We ran CCSD(T)//ωB97X-D3(BJ) on dissociative electron attachment to gas-phase NbFCl3 yielding NbCl3⁻ + F (remark: not checked against measurements) and found that its reaction threshold energy from thermochemistry at 0 K is 3.46 eV. We ran B2GP-PLYP-D3(BJ)//ωB97X-D3(BJ) on the gas-phase dissociative electron attachment e⁻ + GeMe3(OH) → GeMe3⁻ + OH (remark: not checked against measurements) and found that its reaction threshold energy from thermochemistry at 0 K is 3.40 eV. We ran ωB97M-V//ωB97X-D3(BJ) on the gas-phase dissociative ionization e⁻ + ZrCl3(NEtMe) → ZrCl2(NEtMe)⁺ (rearranged) + Cl + 2 e⁻ (remark: not checked against measurements) and found that its reaction threshold energy from thermochemistry at 0 K is 11.62 eV. When the gas-phase DI channel e⁻ + LuBr3 → 2e⁻ + LuBr2⁺ + Br is calculated with r2SCAN-D4//ωB97X-D3(BJ) (remark: not checked against measurements), the reaction threshold energy from thermochemistry at 0 K is 11.50 eV. When the gas-phase ion-pair formation e⁻ + MoI5 → MoI4⁺ + I⁻ + e⁻ is calculated with CCSD(T)//ωB97X-D3(BJ) (remark: not checked against measurements; some of this molecule's thresholds have a large triples correction), the reaction threshold energy from thermochemistry at 0 K is 5.54 eV. We ran PBE0-D3(BJ)//ωB97X-D3(BJ) on dissociative electron attachment to gas-phase SbF2Br yielding SbFBr⁻ + F (remark: not checked against measurements; a ground state's spin is unsure) and found that its reaction threshold energy from thermochemistry at 0 K is 2.97 eV. We ran B2GP-PLYP-D3(BJ)//ωB97X-D3(BJ) on the gas-phase ion-pair formation e⁻ + SeMe(NCO) → SeMe⁺ + NCO⁻ + e⁻ (remark: not checked against measurements) and found that its reaction threshold energy from thermochemistry at 0 K is 7.89 eV. We ran r2SCAN-D4//ωB97X-D3(BJ) on the gas-phase dissociative electron attachment e⁻ + ZrCl4(AsH3) → ZrCl4⁻ + AsH3 (remark: not checked against measurements) and found that its reaction threshold energy from thermochemistry at 0 K is -1.26 eV. When the gas-phase dissociative ionization e⁻ + SiHFI2 → SiHFI⁺ + I + 2 e⁻ is calculated with B2GP-PLYP-D3(BJ)//ωB97X-D3(BJ) (remark: not checked against measurements), the reaction threshold energy from thermochemistry at 0 K is 10.82 eV. We ran r2SCAN-D4//ωB97X-D3(BJ) on the gas-phase dissociative electron attachment e⁻ + MnI(CO)4 → Mn(CO)4 + I⁻ (remark: not checked against measurements; a ground state's spin is unsure) and found that its reaction threshold energy from thermochemistry at 0 K is -0.22 eV. We ran PBE0-D3(BJ)//ωB97X-D3(BJ) on the gas-phase electron-impact dissociative ionization MnCl + e⁻ → Mn⁺ + Cl + 2e⁻ (remark: not checked against measurements) and found that its reaction threshold energy from thermochemistry at 0 K is 10.87 eV. We ran ωB97M-V//ωB97X-D3(BJ) on the gas-phase dissociative electron attachment e⁻ + GeCl3(SMe) → GeCl3 + SMe⁻ (remark: not checked against measurements) and found that its reaction threshold energy from thermochemistry at 0 K is 1.22 eV. We ran B2GP-PLYP-D3(BJ)//ωB97X-D3(BJ) on the gas-phase reaction e + CFBr → CF + Br⁺ + 2e (remark: this method's mean absolute error is over its lab check's limit) and found that its reaction threshold energy from thermochemistry at 0 K is 14.24 eV. When the gas-phase dissociative electron attachment e⁻ + BEt2Cl → BEt2⁻ + Cl is calculated with ωB97M-V//ωB97X-D3(BJ) (remark: not checked against measurements), the reaction threshold energy from thermochemistry at 0 K is 5.17 eV. When dissociative electron attachment to gas-phase FeH yielding H⁻ and Fe is calculated with ωB97M-V//ωB97X-D3(BJ) (remark: not checked against measurements), the reaction threshold energy from thermochemistry at 0 K is 1.30 eV. When the gas-phase dissociative ionization e⁻ + NbCl4(SMe) → NbCl3(SMe) + Cl⁺ + 2 e⁻ is calculated with B2GP-PLYP-D3(BJ)//ωB97X-D3(BJ) (remark: not checked against measurements), the reaction threshold energy from thermochemistry at 0 K is 15.95 eV.